crystal; symmetry; system; method; remark; result
La/Mo co-doped tetragonal HfO2 (P42/nmc) with 12.5% La and 6.25% Mo on the cation sites; -; relaxed lattice parameters and positions (zero stress), one Hf26La4Mo2O64 SQS, no configurational averaging; LDA; "the same calculation in r2SCAN+rVV10 missed its lab check; the tetragonal cell is distorted, and is tetragonal only on average"; total energy difference with respect to the polar Pca2_1 polymorph -19.0 meV per formula unit
methyl-functionalized amorphous SiO2 (model of SiOCH) with 2.8 Si-CH3/nm² and 1.4 OH/nm²; -; "reaction O-H* + Ru(EtCp)2 → O-Ru(EtCp)* + EtCpH (Ru(EtCp)2 = bis(ethylcyclopentadienyl)ruthenium) at a full inhibitor layer of (dimethylamino)trimethylsilane (bound by SiMe3(NMe2) + H* → SiC3H9* + C2H7N; 0.7 per nm²), 1.45 nm² supercell"; optB88-vdW//r2SCAN+rVV10; "not checked against measurements; one patch of a glass that a learned potential made; the slab may have a lower form"; "apparent activation energy relative to the separated reactants 1.38 eV; energy barrier with respect to the adsorbed state 2.36 eV; change in transition-state energy on inhibition, inhibited minus uninhibited, most favourable site on each surface 0.57 eV; E(adsorbed products) − E(separated reactants) 0.60 eV; reaction energy including product desorption, relative to the separated reactants 2.09 eV"
gaseous Ge(OH)4; -; name: tetrahydroxygermane; CCSD(T)//ωB97X-D3(BJ); not checked against measurements; "IP_vert 12.11 eV; adiabatic ionization potential 11.14 eV; AEA -0.14 eV; first VDE of the corresponding monoanion 2.12 eV"
bare (111)-oriented aluminum surface; -; "surface Al atom (bonded to 6 Al, and to Cl and Mo of the adsorbate; 0.3 Å above the adsorbate-free surface's top heavy atom) beside the adsorbed product of the step MoOCl4 → MoOCl3* + Cl*, surface coverage 0.91 nm⁻²"; r2SCAN ΔSCF on r2SCAN+rVV10 geometries; "its lab check passed, but had no case like this; the product may have lower forms"; "Fermi-referenced Al 2p3/2 XPS binding energy calibrated to a single measured peak 73.11 eV; ΔBE(Al 2p3/2) vs. the substrate peak 0.46 eV; Al 2p3/2 CLS in the initial-state approximation, relative to the substrate peak 0.42 eV; final-state term of ΔEB(Al 2p3/2) relative to the substrate peak 0.04 eV"
amorphous oxide with a metal composition of In:Ga:Zn = 4:2:3; -; "O atom (bonded to 2 In and 1 Zn; 3.06 Å from the defect) at an O vacancy holding two H (charge +2; as one H on metal and a hydroxyl; the missing O was bonded to 4 In; nearest metals In at 2.1 Å, In at 2.3 Å, In at 2.6 Å, In at 2.6 Å and In at 3.3 Å)"; r²SCAN; "such values missed their lab check; a learned potential made the glass"; "C_Q(¹⁷O) 4.00 MHz; quadrupolar asymmetry parameter ηQ 0.50"
one Cu atom on free-standing monolayer 1H-MoS2 with a vacancy of one Mo and three of its S neighbours (cut from the upper face); -; -; HSE06+rVV10 on r2SCAN+rVV10 geometries; the same calculation in r2SCAN+rVV10 missed its lab check; "adsorption energy at the most stable site, relative to the isolated atom (positive = bound) 3.72 eV; lowest-energy-site energy with respect to an adatom on the pristine monolayer -2.35 eV"
amorphous oxide with a metal composition of In:Ga:Zn = 1:4:1; -; "In atom (neighbours O at 2.05, 2.08, 2.11, 2.19 and 2.27 Å; nearest metal Ga at 2.92 Å; 3.87 Å from the defect) at an O vacancy (charge +1; the missing O was bonded to 3 Ga; nearest metals Ga at 1.8 Å, Ga at 2.0 Å, Ga at 2.2 Å, Ga at 3.1 Å and Zn at 3.1 Å)"; LAK on r2SCAN geometries; "a learned potential made the glass; it may ionize in a larger cell; this form is never the stable one in HSE06"; "s-orbital spin population in the atom's PAW sphere 0.006 electrons; np↑ − np↓ within the atomic PAW sphere 0.001 electrons; spin-up minus spin-down d occupation in the atom's PAW sphere 0.000 electrons"
aq. HO2⁻ oxidation of Si(OH)3-SiH3 (Si-Si bond, Si cluster model); -; 6 additional explicit water molecules, 1 M etchant, stepwise oxidation; LC-ωPBE-D3(BJ)/SMD//B3LYP-D4; this method missed its lab check; "Gibbs free energy barrier at 25 °C (largest rise from the reactants or any preceding minimum) 62.1 kJ mol⁻¹; log10(k_Eyring/s⁻¹) per bond at 25 °C with 1 mol/L etchant 1.9"
bare C54-TiSi2(001); -; "reaction Hf(NMe2)4 → C8H23HfN4* + H* (by C-H scission; Hf(NMe2)4 = tetrakis(dimethylamido)hafnium) at a full inhibitor layer of 3-hexyne (bound by hexyne → C6H9* + H*; 2.6 per nm²), less one molecule per cell,, 1.57 nm² cell"; r2SCAN+rVV10; "not checked against measurements; from a constrained structure, not a true saddle; the slab has a lower form"; "apparent activation energy relative to the separated reactants -0.59 eV; energy barrier with respect to the adsorbed state 1.35 eV; change in transition-state energy on inhibition, inhibited minus uninhibited, most favourable site on each surface 1.87 eV"
gas-phase dissociative electron attachment e⁻ + ZnEt(NH2) → Zn(NH2) + C2H5⁻; -; -; ωB97M-V//ωB97X-D3(BJ); not checked against measurements; thermodynamic threshold energy at 0 K 3.24 eV
gas-phase reaction CuI + CH3OH → Cu(CH3O) + HI; -; -; CCSD(T)//ωB97X-D3(BJ); the same calculation in ωB97M-V missed its lab check on transition metals' reaction enthalpies; enthalpy change of the reaction at 298 K 167.8 kJ mol⁻¹
the transition state of the gas-phase ligand exchange MoO2I2 + SiH3N(CH3)2 → MoO2(N(CH3)2)I + SiH3I; -; singlet path; ωB97X-D3(BJ); -; "Si-I distance (forming bond) 2.48 Å; MBO(Si···I) for the bond being formed 0.94"
amorphous oxide with a metal composition of In:Ga:Zn = 2:1:2; -; "O atom (bonded to 2 In, 1 Ga and 1 Zn; 3.37 Å from the defect) at an O vacancy (charge 0; the missing O was bonded to 3 In and 1 Ga; nearest metals Ga at 1.8 Å, In at 2.0 Å, In at 2.4 Å, In at 2.5 Å and Ga at 3.5 Å)"; r²SCAN; "not checked against measurements; a learned potential made the glass; with the core hole its sign may differ"; "O 1s binding energy shift without final-state effects, relative to the O average in the defect-free film 0.46 eV; ΔEB(O 1s, initial state) with respect to the same site in the defect-free cell 0.09 eV"
HfB2; #191; Ru hopping between interstitial positions; RPBE on r2SCAN geometries; not checked against measurements; "activation energy for migration within the (001) plane 2.68 eV; upper limit on the migration energy for diffusion in all three dimensions 3.33 eV; energy of the true interstitial relative to the lowest-energy configuration, in which it occupies a host site 2.13 eV; diffusion barrier between interstitial sites, excluding paths that rest on a host atom's site 0.55 eV"
gas-phase reaction AsH2(OEt) → AsH2 + OEt; -; -; ωB97M-V//PBE0-D3(BJ) in PySCF; not checked against measurements; bond dissociation energy at 298 K (as an enthalpy) 277.5 kJ mol⁻¹
gas-phase dissociation InHMeCl⁺ → InHCl + CH3⁺; -; -; ωB97M-V//ωB97X-D3(BJ); not checked against measurements; dissociation energy (T = 0 K) 3.16 eV
the aqueous equilibrium [Co(H2O)6]²⁺ + C3H4N2 ⇌ [Co(C3H4N2)(H2O)5]²⁺ + H2O; -; ligand, in any protonation state: imidazole; ωB97M-V/SMD//B3LYP-D4 with no outer waters; "this method missed its lab check; the method's mean absolute error on like measurements is 8.1 log units"; "log stability constant (log₁₀ K) at 25 °C 3.7; ΔrG° at 25 °C -21.0 kJ mol⁻¹"
amorphous InGaZnO4 (cooled at 3 K/ps); -; "13 O atoms (those within 4 Å of the defect) at interstitial H (charge -1; as H on metal; nearest metals Zn at 1.6 Å, Zn at 1.8 Å, Ga at 2.8 Å, Ga at 3.0 Å and In at 3.1 Å)"; r²SCAN; "not checked against measurements; a learned potential made the glass; usually not the lowest form at this charge; without the cell's charged background, about 0.2 eV higher per unit of positive charge"; average initial-state O 1s core-level binding energy shift relative to the same atoms in the defect-free structure -0.09 eV
gaseous Cu(CO); -; name: carbonylcopper; ωB97M-V//ωB97X-D3(BJ); a ground state's spin is unsure; adiabatic minus vertical energy of the anion (relaxed anion is a loose complex of fragments) -0.27 eV
gas-phase dissociation InF3(NHMe2) → InF3 + HNMe2; -; -; B2GP-PLYP-D3(BJ)//ωB97X-D3(BJ); not checked against measurements; dissociation energy at 0 K 1.73 eV
F-terminated Si(100)-(2×1) (one F per dimer atom); -; "etch step F2(g) → F (on a further Si) + F (on the site's neighbour Si and the site's own Sn), with the surface's Si-Sn (the named bond) parted (the first reaction of F2 near the Sn-Si back bond of (*Si)2SnF2; once the site has reacted with 1 F2; Sn in place of the reacting Si atom), 1.18 nm² surface cell"; r2SCAN+rVV10; "the saddle may be that of another motion; so low a frequency is only rough"; lower limit of the transition-state imaginary vibrational frequency 37 cm-1
removal of one fluorine atom from an isolated RhF(OH) molecule to leave Rh(OH); -; -; PBE0-D3(BJ)//ωB97X-D3(BJ); not checked against measurements; dissociation energy at 0 K 4.36 eV
Ru; #194; F interstitial at the (10-12) coherent twin boundary; RPBE on r2SCAN geometries; not checked against measurements; segregation energy at the lowest-energy site in the fault (negative = bound) -1.926 eV
wurtzite GaN; #186; B-for-Ga substitution adjacent to a vacancy on the Ga sublattice, total spin moment of 3 μB in the 0 charge state and 2 μB in the -1 charge state, with a metastable structure in the -1 charge state; DD-r2SCAN; "the spin is unsure; the carrier changes its orbital on the way; from an extrapolated curve; such barriers missed their lab check, and real ones can be far lower"; ΔEb for electron capture, q = 0 (classical, from potential energy curves along the configuration coordinate) 0.78 eV
Os2Al3; #139; migration of a lattice Os atom into a neighboring V_Os site, jump vector (0, -1, 0) in fractional coordinates, jump length 3.11 Å; r²SCAN; not checked against measurements; energy barrier Eb 3.45 eV
gas-phase dissociative ionization e⁻ + AsH2(tBu) → AsH(tBu) + H⁺ + 2 e⁻; -; -; CCSD(T)//ωB97X-D3(BJ); not checked against measurements; thermodynamic threshold energy at 0 K 16.72 eV
InMe3 adsorbed on β-Si3N4(0001) with 6.0 F and 6.0 NH per nm²; -; associative (non-dissociative) adsorption at 0.67 nm⁻²; r2SCAN+rVV10; -; "surface distortion energy 0.02 eV; deformation energy of the adsorbate 0.01 eV; adsorbate-slab interaction energy, excluding deformation energies -0.62 eV; ΔEc,nl on adsorption (nonlocal dispersion term) -0.32 eV"
N at the Rh(111)/3C-SiC(111) coincidence interface with Si-terminated SiC; -; 1 solute per 0.75 nm², 4:3 surface unit cell match, twist angle 30°, SiC strain 0.7% and 0.7%; RPBE; "the same calculation in r2SCAN missed its lab check; an idealized interface, with no sites tried inside the SiC; the conductor would break within itself first"; Rice-Wang change in cleavage work per impurity atom (negative when embrittling), impurity left on the Rh side of the cleaved interface -1.24 eV
the hcp Ru(0001) / 7.3 Cl atoms per nm² / CsCl-type NiAl(110) junction; -; listed from the bottom up, matched at 13:7 surface cells, strained by up to 1.1%, close-packed rows parallel; r²SCAN; "this method missed its lab check; an idealized interface; the parted faces rebuild; it has moments that may be an artifact; a lower structure may exist"; minimum work of separation 1.04 J/m2
gas-phase reaction Al(OEt)3 + H2O → Al(OH)(OEt)2 + EtOH; -; -; transition-state theory on r2SCAN-D4//PBE0-D3(BJ); "not checked against measurements; the saddle lies below the separated products; the reactants first form a complex; the barrier from the reactants' complex may be much higher; at the collision or kT/h limit"; base-10 logarithm of the per-molecule reaction rate in s⁻¹ at 400 °C and p(co-reactant) = 100 Pa 6.9
the aqueous cleavage of the Ga-O bond of Ga(OH)2(H2O)-OSn(OH)3 (a cluster model of an oxide of In, Ga, Zn or Sn, such as IGZO or ITO) by OH⁻; -; 3 further explicit waters, etchant at 1 mol/L, hydrolysis; ωB97M-V/C-PCM//B3LYP-D4; "this method missed its lab check; the change with temperature is unreliable; the metal has fewer neighbors than in many solids, so may react far more easily than its film; the metal may hold too few waters; ωB97M-V's barriers on metals are below measured ones; forms with a further bridge, which can be much lower, were left out"; log10(k_Eyring/s⁻¹) per bond at 80 °C with 1 mol/L etchant 8.4
reaction Co(CH2CHCH2)(CO)3(g) + 2 SiH4(g) → CoSi2(s) + CH3CHCH2(g) + 3 CO(g) + 7/2 H2(g); -; -; optB88-vdW//rev-vdW-DF2; this method missed its lab check, putting depositions too far uphill; "ΔEel for the reaction 0.49 eV; Gibbs free energy of reaction at 200 °C and 1 bar partial pressure of each gas -2.43 eV; Gibbs free energy of reaction at 300 °C and 1 bar partial pressure of each gas -2.99 eV; Gibbs free energy of reaction at 400 °C and 1 bar partial pressure of each gas -3.56 eV"